Simulation summary

β-PtO2 (space group Pnnm, #58) | PET-OMAD-S (machine-learned potential) | shear modulus (Hill average) 98.70 GPa | Young's modulus (Hill average) 257.5 GPa | Poisson's ratio (Hill average) 0.304 | longitudinal speed of sound in a polycrystal 5.443 km/s | transverse speed of sound in a polycrystal 2.887 km/s | elastic Debye temperature 437.1 K